Calculated properties

According to transition-state theory on HSE06-D3(BJ)//r2SCAN+rVV10, the reaction SiHCl2* → SiCl2* + H* (decomposition of an adsorbed fragment; the group's H moves to a surface Si atom that is three or more bonds from its site, and its Si atom bonds to a surface Si atom that is two bonds from its site) at the two atoms of one dimer (Si-SiHCl2 and Si-H) on otherwise clean Si(001)-2×1 (2.36 nm² cell) (remark: r2SCAN+rVV10 missed its lab check on barriers; a lower path may exist; the reference surface relaxed to a lower form) has a log10(k/s⁻¹) at 400 °C of 1.5, a log10(k/s⁻¹) at 600 °C of 4.0, a log10(k/s⁻¹) at 800 °C of 5.6 and a log10(k/s⁻¹) at 1000 °C of 6.7.
At the transition-state theory on r2SCAN+rVV10 level, the reaction O-SiI3* + NH3 → O-SiI2(NH2)* + HI (co-reactant's ligand exchange; following O-H* + SiI4 → O-SiI3* + HI; the grafted Si is bonded to one O of the surface) on α-cristobalite SiO2(101) with 4.9 single silanols per nm² (1.63 nm² cell) (remark: this method missed its lab check on barriers) shows a log10 of the rate constant (s⁻¹) for reaction from the adsorbed state at 300 °C of 8.8 and a log10 of the rate constant (s⁻¹) for reaction from the adsorbed state at 400 °C of 9.7.
According to transition-state theory on rev-vdW-DF2//r2SCAN+rVV10, the reaction O-H* + O-B(OH)2* → (O)2B(OH)* + H2O (condensation; following O-H* + BCl3 → O-BCl2* + HCl and then O-BCl2* + H2O → O-BCl(OH)* + HCl and then O-BCl(OH)* + H2O → O-B(OH)2* + HCl; the grafted B is bonded to one O of the surface) on hydroxylated α-Al$_2$O$_3$(0001), with 15.3 bridging OH per nm² (simulation box cross-sectional area: 1.37 nm2) (remark: not checked against measurements) has a log10 of the barrier-crossing rate constant (k in s⁻¹) at 100 °C of -8.5, a log10 of the barrier-crossing rate constant (k in s⁻¹) at 200 °C of -4.1, a log10 of the barrier-crossing rate constant (k in s⁻¹) at 300 °C of -1.2 and a log10 of the barrier-crossing rate constant (k in s⁻¹) at 400 °C of 0.9.
At the transition-state theory on rev-vdW-DF2//r2SCAN+rVV10 level, the etch step (*Si)2GeCl2 → the surface without it + GeCl2(g) (GeCl2 leaving; once the site has reacted with 1 HCl) on Cl-terminated Si$_{0.5}$Ge$_{0.5}$(100)-(2×1) with one Cl per dimer atom (at the Ge that starts bonded to Cl at 2.17, Cl at 2.19, Si at 2.41 and Si at 2.43 Å, whose 2.43 Å bond breaks, whose 2.41 Å bond breaks, 1.22 nm² cell) (remark: r2SCAN+rVV10 missed its lab check on barriers; includes the strain of a crowded layer; one random arrangement of the alloy; the products lie above the transition state) shows a log10 of the barrier-crossing rate constant in s⁻¹ at 25 °C of -6.6, a log10 of the barrier-crossing rate constant in s⁻¹ at 250 °C of 2.1 and a log10 of the barrier-crossing rate constant in s⁻¹ at 600 °C of 6.7.
According to transition-state theory on RPBE//r2SCAN+rVV10, the reaction N-H* + N-InMe2* → (N)2InMe* + CH4 (later ligand exchange; following N-H* + InMe3 → N-InMe2* + CH4; the grafted In is bonded to one N and two NH2 of the surface) on β-Si$_3$N$_4$(0001) terminated with 6.0 NH$_2$ and 6.0 NH groups per nm² (simulation box cross-sectional area: 1.50 nm2) (remark: r2SCAN+rVV10 missed its lab check on barriers) has a log10 of the barrier-crossing rate constant (k in s⁻¹) at 100 °C of -2.1, a log10 of the barrier-crossing rate constant (k in s⁻¹) at 200 °C of 1.0, a log10 of the barrier-crossing rate constant (k in s⁻¹) at 300 °C of 3.1 and a log10 of the barrier-crossing rate constant (k in s⁻¹) at 400 °C of 4.5.
According to transition-state theory on HSE06-D3(BJ)//r2SCAN+rVV10, the etch step (*Ge)GeI3 → *GeI + GeI2(g) (GeI2 leaving; once the site has reacted with 2 HI) on H-Ge(100) surface (2×1, 1 H on each dimer atom) (simulation box with 1.28 nm² in-plane area) (remark: r2SCAN+rVV10 missed its lab check on barriers; the products lie above the transition state) has a log10 of the barrier-crossing rate constant in s⁻¹ at 25 °C of 3.4, a log10 of the barrier-crossing rate constant in s⁻¹ at 250 °C of 7.5 and a log10 of the barrier-crossing rate constant in s⁻¹ at 600 °C of 9.7.
According to transition-state theory on RPBE//r2SCAN+rVV10, the reaction O-H* + AlMe3 → O-AlMe2* + CH4 (first ligand exchange) on hydroxylated wz-ZnO(10-10) surface bearing 3.0 terminal and 3.0 bridging OH plus 3.0 H$_2$O per nm² (slab model with a 1.34 nm² lateral cell) (remark: r2SCAN+rVV10 missed its lab check on barriers) has a log10 of the rate constant in s⁻¹ from the adsorbed state at 100 °C of 9.3, a log10 of the rate constant in s⁻¹ from the adsorbed state at 200 °C of 10.1, a log10 of the rate constant in s⁻¹ from the adsorbed state at 300 °C of 10.7 and a log10 of the rate constant in s⁻¹ from the adsorbed state at 400 °C of 11.1.
At the transition-state theory on r2SCAN+rVV10 level, the reaction O-H* + InMe2(OiPr) → O-InMe(OiPr)* + CH4 (first ligand exchange) on hydroxylated bixbyite In$_2$O$_3$(111), OH_br density = 3.4 nm⁻² (br = bridging) (slab model with a 1.78 nm² lateral cell) (remark: this method missed its lab check on barriers) shows a log10 of the rate constant in s⁻¹ from the adsorbed state at 100 °C of -5.7, a log10 of the rate constant in s⁻¹ from the adsorbed state at 200 °C of -1.7, a log10 of the rate constant in s⁻¹ from the adsorbed state at 300 °C of 1.0 and a log10 of the rate constant in s⁻¹ from the adsorbed state at 400 °C of 2.8.
According to transition-state theory on rev-vdW-DF2//r2SCAN+rVV10, the reaction N-H* + N-Ti(NH2)3* → (N)2Ti(NH2)2* + NH3 (condensation; following N-H* + TiCl4 → N-TiCl3* + HCl and then N-TiCl3* + NH3 → N-TiCl2(NH2)* + HCl and then N-TiCl2(NH2)* + NH3 → N-TiCl(NH2)2* + HCl and then N-TiCl(NH2)2* + NH3 → N-Ti(NH2)3* + HCl; the grafted Ti is bonded to one NH and one NH2 of the surface) on AlN(10-10) slab whose top Al atoms each carry one NH$_2$ and whose top N atoms each carry one H (simulation box cross-sectional area: 0.93 nm2) (remark: not checked against measurements; the products lie above the transition state) has a log10 of the barrier-crossing rate constant (k in s⁻¹) at 100 °C of 7.5, a log10 of the barrier-crossing rate constant (k in s⁻¹) at 200 °C of 8.4, a log10 of the barrier-crossing rate constant (k in s⁻¹) at 300 °C of 9.0 and a log10 of the barrier-crossing rate constant (k in s⁻¹) at 400 °C of 9.4.